{"formula": "GeBi3SbTe7", "sg": "P3m1", "case": "-1.2% uniaxial strain along [11-20]", "xc": "rev-vdW-DF2", "mean electron mass [electron masses]": 0.11}
{"formula": "Bi3InS3Se3", "sg": "R3m", "case": "-2% biaxial strain in the (001) plane", "xc": "LDA", "remark": "doubtful", "mean electron mass [electron masses]": 0.16}